Computed values

Q: What does r2SCAN+rVV10 give for an Ag interstitial defect (Ag_i) in Cd27 Se8 Te19 (F-43m)?
A: The lattice volume expansion due to a single silver interstitial is 17.7 Å3 and the change in total magnetic moment of the cell on adding one Ag atom is 0.00 μ_B.

Task: estimate the r2SCAN+rVV10 result for interstitial Ag in Mg14SnSe16 (I4/mmm).
Answer: lattice volume expansion due to a single silver interstitial 8.0 Å3 and change in total magnetic moment of the cell on adding one Ag atom 0.67 μ_B